DFT-PBEsol predicts that MoReS2Te2 (Imm2, #44) has a density of states within about 0.4 eV of the Fermi energy of 0.427 states/eV per atom.
DFT-PBEsol predicts that neutral P on the Ga site (site 3 of 6) in As2Ga3P (P3m1, #156) (36-atom supercell) (remark: doubtful) has a cell spin magnetic moment of 0.149 μB and a highest spin moment of any atom of 0.019 μB.
PBE+D3(BJ) gives a two-dimensional structure of BiSbSeTe2 (R3m, #160) (2-layer stack) an average distance from each atom to its closest neighbor of 3.012 Å, a separation of the outermost nuclei along the surface normal of 17.06 Å and an average spacing between neighboring layers of 9.908 Å.
DFT-r2SCAN predicts that a neutral Zr vacancy defect in CHfNZr (P4/mmm, #123) (32-atom supercell) has a density of states within about 0.4 eV of the Fermi energy of 0.203 states/eV per atom.
PBE+D3(BJ) gives a neutral S vacancy defect in SSeW (P-6m2, #187) (pure-element reservoirs, 24-atom supercell) a formation enthalpy of 3.7 eV.
HSE06@PBE gives the (100) surface of HfSnO4 (Cmmm) (13.6 Å film) a calculated bandgap of 3.2 eV.
DFT-r2SCAN gives N6P2SnTi (Imm2, #44) a polycrystalline transverse sound velocity of 3.389 km/s and a Debye characteristic temperature from elastic data of 481.0 K.
MACE-MPA-0 (machine-learned potential) gives substitutional Sb on the Hg site in cinnabar mercury(II) telluride (P3121, #152) (1/12 substitution) a ΔE_sub of 0.2 eV.